Computed values

compound & space group & system & experimental value & method & remark & result \\
\hline
Ti2Pt2Co3Cu & Pm & - & - & EAM (force field) & - & polycrystalline transverse sound velocity 1.948 km s⁻¹; Debye temperature derived from elastic moduli 275.7 K \\
SrS3 & P-421m & (100) surface, 16.6 Å film & - & DFT-PBEsol & - & E$_{vac}$ − E$_{VBM}$ 5.29 eV \\
Ca2Al3Si4 & P21 & neutral Si interstitial, 36-atom cell, from the pure elements & - & DFT (r2SCAN) & - & defect formation enthalpy ΔH$_f$ 2.29 eV \\
MgLu2Ge2 & P4/mbm & In substituting for Ge, 1 in 12 & - & hybrid DFT (HSE06) & - & mean density of states in a window of roughly ±0.4 eV centred on E$_F$ 0.253 states/eV per atom \\
Sc$_2$CrC$_2$ & #12 & Lu incorporated on the Sc sublattice (4-fold site), substitution level 1/12 & - & DFT (r2SCAN) & - & mean density of states in a window of roughly ±0.4 eV centred on E$_F$ 0.553 states/eV per atom \\
Zr$_4$RhGe & #97 & (100)-oriented surface, d$_{slab}$ = 6.5 Å & - & DFT (r2SCAN) & - & work function φ 3.18 eV \\
chalcopyrite AgTlS$_2$ & - & - & AgTlS2 (phase not stated): band gap = 1.1 eV & DFT (r2SCAN) & - & computed bandgap energy 0.00 eV \\
Ca$_4$HfNb$_3$N$_8$ & #166 & - & - & hybrid DFT (HSE06) & - & ΔE$_f$ -1.30 eV/atom \\
MnFeGe & #59 & (010)-oriented surface, d$_{slab}$ = 3.8 Å & - & DFT (LDA) & doubtful & mean density of states in a window of roughly ±0.2 eV centred on E$_F$ 1.188 states/eV per atom; spin polarisation in the vicinity of the Fermi level -47.68 % \\
NbVAs$_2$Te$_2$ & #15 & - & - & DFT-PBEsol & - & ΔE$_f$ -0.39 eV/atom \\
Y3Ir2Ga9 & C2/m & In substituting for Ga (8-fold site), 1 in 18 & - & DFT (r2SCAN) & - & substitution energy 0.48 eV \\
ZrVI$_6$ & #162 & Br incorporated on the I sublattice, substitution level 1/18 & - & DFT (LDA) & not the ground state; doubtful: it includes the strain energy of another functional's geometry & substitution energy -0.44 eV \\
gamma-Ag$_3$SI & - & Br incorporated on the I sublattice, substitution level 1/9 & undoped Ag3SI (β, Pm-3m): optical gap = 1.11 eV (298 K, annealed, photoacoustic spectroscopy) & r2SCAN+D3(BJ)-ATM & - & computed largest E$_g$ near the Fermi energy 0.993 eV; computed occupied-unoccupied gap 0.993 eV \\
Mg$_2$ScZn & #99 & (110)-oriented surface, d$_{slab}$ = 8.9 Å & - & vdW-DF & doubtful: it includes the strain energy of another functional's geometry & surface energy σ 0.98 J m-2 \\
YZrP$_2$ & #166 & - & - & r2SCAN+D3(BJ) & - & mean density of states in a window of roughly ±0.2 eV centred on E$_F$ 0.367 states/eV per atom; mean magnitude of the group velocity on the Fermi surface 6.610 10⁵ m/s \\
La$_5$ScZn$_4$ & - & (110)-oriented slab, around 8 angstroms thick, outermost zinc swapped out for cadmium & - & DFT (r2SCAN) & - & work function φ 3.40 eV \\
Au8Al & I4/mmm & (101) surface, 3.6 Å film & - & DFT (LDA) & doubtful: it includes the strain energy of another functional's geometry & surface energy σ 1.69 J m-2 \\
BaScAgSe$_3$ & #11 & - & - & PET-OMat-S+D3(BJ) (machine-learned potential) & - & atomic volume 25.1 Å³ per atom \\
Sc2GaAl2N5 & R-3m & - & - & PET-MAD-S 1.6 (machine-learned potential) & - & bulk modulus K 227 GPa \\
Au$_2$AgZn & #123 & - & - & PET-MAD-S 1.6 (machine-learned potential) & - & bulk modulus K 106 GPa \\
V5Cu & Cmmm & (010) surface, 12.0 Å film & - & DFT (r2SCAN) & - & mean density of states in a window of roughly ±0.2 eV centred on E$_F$ 1.488 states/eV per atom \\
NaSe & #194 & - & - & DFT-PBEsol & doubtful & m$_h$* (harmonic average over directions) 0.441 m₀ \\
Na$_2$Li$_2$SrP$_2$ & #166 & (11$\bar{2}$0)-oriented surface, d$_{slab}$ = 6.6 Å & - & hybrid DFT (HSE06) & - & E$_{vac}$ − E$_{VBM}$ 3.83 eV \\
ordered PbS$_{0.625}$Se$_{0.375}$ & #25 & - & - & r2SCAN+rVV10 & - & computed largest E$_g$ near the Fermi energy 0.534 eV; computed occupied-unoccupied gap 0.534 eV \\
ordered CdSe$_{0.6}$Te$_{0.4}$ & #44 & - & - & SevenNet-l3i5+D3(BJ) (machine-learned potential) & - & atomic volume 30.9 Å³ per atom \\
Y6IrRhO14 & C2 & - & - & PBEsol+DMFT & - & largest screened d-shell local moment in the paramagnetic phase 0.042 Bohr magnetons; largest instantaneous d-shell moment m$_{inst}$ 1.137 Bohr magnetons; m*/m$_{band}$ 1.002 \\
Zr$_4$GaSnN$_2$ & #187 & neutral vacancy on the N sublattice, 32 atoms per supercell & - & DFT (r2SCAN) & - & mean density of states in a window of roughly ±0.4 eV centred on E$_F$ 0.474 states/eV per atom \\
rosiaite-type PbSb$_2$O$_6$ & - & - & - & optB88-vdW & - & C44 40.47 GPa; polycrystalline Poisson's ratio ν (Hill average) 0.304; longitudinal acoustic velocity (polycrystalline average) 4.800 km s⁻¹; polycrystalline transverse sound velocity 2.545 km s⁻¹; Debye temperature derived from elastic moduli 340.1 K \\
Li$_3$SbNi$_2$O$_6$ & #12 & neutral vacancy on the Ni sublattice, 36 atoms per supercell & - & r2SCAN+rVV10 & - & computed largest E$_g$ near the Fermi energy 0.903 eV; computed occupied-unoccupied gap 0.000 eV \\
Al$_2$BAs$_3$ & #44 & (010)-oriented surface, d$_{slab}$ = 17.1 Å & - & HSE12 & - & computed bandgap energy 1.43 eV \\
Pt$_7$SnSb$_2$ & #139 & (100)-oriented surface, d$_{slab}$ = 5.9 Å & - & DFT-PBEsol & - & mean density of states in a window of roughly ±0.2 eV centred on E$_F$ 0.754 states/eV per atom \\
V$_{15}$Rh & #221 & Ti incorporated on the vanadium sublattice (site 4 of 4), substitution level 1/30 & - & hybrid DFT (HSE06) & doubtful: the cells may differ in a second way, such as a distortion that only some of them made, so their differences needn't come from the stated change & mean density of states in a window of roughly ±0.4 eV centred on E$_F$ 1.022 states/eV per atom \\